{"formula": "Nb2Pt3", "sg": "#71", "xc": "r2SCAN", "a [Å]": 2.798, "unit-cell parameter b [Å]": 4.015, "c-axis lattice parameter [Å]": 14.29, "mass density [g/cm^3]": 15.95, "average nearest-neighbour interatomic distance [Å]": 2.775}
{"formula": "NiS2", "sg": "P-3m1", "xc": "HSE06+D3(BJ)", "computed electronic band gap [eV]": 0.00, "observed": "NiS2 (Pa-3): band gap = 0.27 eV"}